First-principles data

| crystal | symmetry | method | hyperbolic window width ΔE [eV] | metric chroma (C*) | L* | CIELAB a* | colour coordinate b* | lowest plasma energy ħω_p over all polarisations [eV] |
|---|---|---|---|---|---|---|---|---|
| Hf3Cd2B4 | P-3m1 | r²SCAN+rVV10 | 0.00 | 3 | 80 | 1 | 3 | 2.43 |